supported Ni_5 cluster on the θ-TaN(0001) surface with a complete NH layer in the next N positions by PBEsol (remark: an idealized termination; the same calculation in r2SCAN+rVV10 missed its lab check; reactions weren't searched for, so a lower one may exist) => energy of a form that breaks surface bonds, relative to the lowest intact form -2.00 eV